{"formula": "β-Si₃N₄(0001) surface with 6.0 NH₂/nm² and 6.0 NH/nm²", "case": "reaction N-SiH3* + H → N-SiH2* + H2 (hydrogen abstraction by a radical; following N-H* + SiH3(NiPr2) → N-SiH3* + HNiPr2; the grafted Si is bonded to one NH of the surface), 1.50 nm² cell", "xc": "RPBE//r2SCAN+rVV10", "remark": "not checked against measurements", "energy of the separated products relative to the separated reactants [eV]": -0.83, "reaction energy to the adsorbed product state, referenced to the separated reactants, before desorption [eV]": -0.82, "energy of desorption of the gaseous product [eV]": -0.01}
{"formula": "SiO₂ (amorphous, dried, strained and exposed Si, free OH: 1.4/nm²)", "case": "O atom (in OH; bonded to H, and to Si of the surface; accepting an H bond from O, donating an H bond to O) of reacted H2O (split into OH (on Si) and H (on O)), coverage 0.69 per nm²", "xc": "r2SCAN+rVV10", "remark": "one small patch, and a learned potential made the glass; the surface is metastable, as it has a lower form; other products may be lower", "d(O–H) [Å]": 0.97, "d(O–Si_surf) [Å]": 1.63, "H···A contact length of the accepted hydrogen bond (D = O) [Å]": 1.81, "r(H···O) as hydrogen-bond donor [Å]": 2.24, "height above the topmost non-hydrogen atom of the adsorbate-free surface [Å]": 0.2}
{"formula": "gaseous AsOI", "case": "name: iodooxoarsenic", "xc": "ωB97M-V//ωB97X-D3(BJ)", "As 4p AO contribution to the excess-electron MO (optimized anion) [%]": 68, "O 2p AO contribution to the excess-electron MO (optimized anion) [%]": 24, "I 5p AO contribution to the excess-electron MO (optimized anion) [%]": 5, "rms radius of the anion orbital holding the extra electron after geometry relaxation [Å]": 1.8}
{"formula": "NiSi", "sg": "Pnma", "case": "free-standing 1.84 nm thick (010) film, 11 atomic layers, with 3.5 N atoms/nm² adsorbed in an ordered layer on the top face, 300 K, current along [100]", "xc": "PBEsol on rescaled r2SCAN geometries", "remark": "not checked against measurements", "ballistic conductance per unit width G/W [G₀/nm]": 11.6, "Sharvin conductance per unit area [×10¹⁵ S/m²]": 0.490, "per-area ballistic conductance ratio (G/A)/(G/A)_bulk": 0.749, "fraction of bulk conductivity at the same constant scattering time": 0.543, "fraction of the adsorbate-free film's ballistic conductance along the same lattice direction": 0.798}